| Formula | Case | Method | Remark | Result |
|---|---|---|---|---|
| thermal ALD of Rh on Rh(111) from RhCp(CO)2, then H2O2 | doses: 10 Pa for 2 s then 100 Pa for 10 s, with 5 s purges | a mean-field microkinetic model on r²SCAN+rVV10//rev-vdW-DF2 (worse than guessing on published processes) | this model missed its lab check; depends on steps whose barriers are unknown; the model has no sink for the precursor's carbon, so any that stays limits growth; the slab's lower magnetic state isn't used; self-limited growth | net Rh growth per cycle (300 °C) 9.8 atoms/nm²; net Rh growth per cycle (400 °C) 6.3 atoms/nm² |
| thermal ALD of RhSi on Si-terminated MnP-type RhSi(011) (axes b < a < c) from Rh(Me-amd)(CO)2, then SiH2Cl2 | doses: 10 Pa for 2 s then 100 Pa for 10 s, with 5 s purges, Me-amd: N,N'-dimethylacetamidinate | a mean-field microkinetic model on RPBE//rev-vdW-DF2 (worse than guessing on published processes) | this model missed its lab check; growth from the precursor alone may be false; the precursor already loosens a ligand as it lands; the model has no sink for the precursor's carbon, so any that stays limits growth; some by-products' volatility is assumed; no growth of RhSi, with solid C favoured; that may be false, as this functional puts deposition too far uphill; not yet steady | net Rh growth per cycle (100 °C) 0.013 atoms/nm²; net Si growth per cycle (100 °C) 0.00 atoms/nm² |